Simulation summary

Compound & Symmetry & Case & Functional & Result \\
\hline
orthorhombic ZrVNi & No. 38 & neutral Ni-site vacancy (v_Ni) (next to 2 Ni, 4 V and 6 Zr), periodic cell with 36 atoms & HSE06 & N(E) within ~0.4 eV of EF 0.790 states/eV per atom \\
NbV2Cr21 & C2/m & - & r²SCAN & N(E) within ~0.4 eV of EF 0.579 states/eV per atom; mixing energy relative to VCr7 and NbCr7 in the P4/mmm structure 3.240 meV/atom \\
RhSn & P-3m1 & Cu substituting for Rh, 1 in 18 & r²SCAN & N(E) within ~0.4 eV of EF 0.395 states/eV per atom \\
B2 IrAl & - & substitutional Mo on the Al site (Mo_Al), 1 out of 16 & GGA-PBEsol & N(E) within ~0.4 eV of EF 0.510 states/eV per atom; spin polarisation near the Fermi level 19.00 %; total magnetization of the cell 2.329 Bohr magnetons; largest atomic spin magnetic moment 1.296 Bohr magnetons \\